Calculated properties

GFN1-xTB (tight binding) run on orthorhombic Al6P5As [C222] finished: average volume per atom = 21 Å³ per atom
SevenNet-0 (machine-learned potential) run on B3AlP3As [Amm2] finished: wavenumber of the lowest-lying optical phonon at the Brillouin zone centre (negative if imaginary) = 77.58 1/cm
PET-OMAD-S (machine-learned potential) run on trigonal Ge3Sn [P3m1] finished: average volume per atom = 26 Å³ per atom
r2SCAN run on tetragonal Li2BaBiP [I4mm] finished: electronic density of states near the Fermi level (within about 0.2 eV) = 0.064 states/eV per atom
AM05 run on hexagonal Hf2CN [P6_3/mmc] finished: electronic density of states near the Fermi level (within about 0.2 eV) = 0.340 states/eV per atom
PET-MAD-S 1.6 (machine-learned potential) run on tetragonal NiGe (nickel monogermanide) [P4/nmm], biaxial ε_∥ = -3%, (110) plane finished: wavenumber of the lowest-lying optical phonon at the Brillouin zone centre (negative if imaginary) = 100.7 1/cm
HSE06 run on tetragonal MgZnS2 [I-42d] finished: calculated smallest direct gap = 3.891 eV
GFN1-xTB (tight binding) run on monoclinic In5P3AsSb [Cm], +2.25% biaxial strain in (001), no Poisson relaxation finished: E(ε) − E(0) = 10.96 meV atom⁻¹, average in-plane stress (σ_xx + σ_yy)/2 (tensile > 0) = 2.648 GPa
PBEsol run on orthorhombic Y2Se2Te [Immm] finished: hole effective mass m_h* harmonically averaged over directions = 0.299 m_e, arithmetic mean of the Voigt and Reuss shear moduli = 22.51 GPa, E_Hill = 57.11 GPa, Hill-averaged Poisson ratio = 0.268, polycrystalline P-wave velocity = 3.776 km s⁻¹
SOGGA11 run on Sn3Si3Ge2 [Cm] finished: formation energy from the elements = 0.1 eV atom⁻¹
HSE06 run on tetragonal Hf2GaPb3 [P-4m2], under 3 GPa finished: calculated energy band gap = 0.0 eV
PET-OMat-S (machine-learned potential) run on triclinic MgAgGaSe2S [P1] finished: bulk modulus B = 49 GPa